Simulation summary

HSE06+D3 gives a freestanding sheet of InGa2Te3 (space group C2/m, No. 12) (1 ML) a mean distance to the nearest neighbour of 2.617 Å, a height between the outermost atoms of 5.749 Å, a lattice constant a of 4.150 Å and a lattice constant b of 23.96 Å.
AM05 gives Ag substituting for Sr in tetragonal SrHfO3 (space group I4/mcm) (1 in 6) (remark: doubtful: it includes the strain energy of another functional's geometry) a substitution energy of 7.91 eV.